formula & space group & case & theory & remark & result \\
\hline
sodium yttrium osmium hydride NaYOsH$_{6}$ & F$\bar{4}$3m & at 4 GPa & GGA-PBEsol & - & volume per atom 9 Å3/atom \\
copper indium gallium selenide Cu$_{2}$InGaSe$_{4}$ & I$\bar{4}$ & - & GGA-PBEsol & without LO-TO splitting & highest phonon wavenumber at q = 0 (without LO–TO splitting) 312 cm^-1 \\
intermetallic MgPd$_{3}$Co$_{2}$ & P$\bar{3}$m1 & - & GGA-PBEsol & - & formation enthalpy -0.1 eV per atom \\
wurtzite zinc monosulfide & P6$_{3}$mc & +4.5% shear strain between [1-100] and [0001] & DFT-LDA & - & lowest zone-centre optic mode frequency (negative when imaginary) 68.55 cm^-1 \\